r2SCAN+rVV10 gives Ag2O2Pd (No. 71) ((010) in-plane biaxial strain of -2%) a strain energy per atom of 6.294 meV per atom and an average in-plane stress (σ_xx + σ_yy)/2 (tensile > 0) of -3.788 GPa.

HSE06 hybrid DFT predicts that HgSSeZn (No. 10) has a density of states within about 0.2 eV of the Fermi energy of 0.191 states/eV per atom.

HSE06+D3 predicts that YOI (R-3m) has a calculated bandgap of 3.20 eV.

DFT (PBEsol) gives Cd3Ga3Ge2Pt (No. 189) an E_f of -0.07 eV/atom.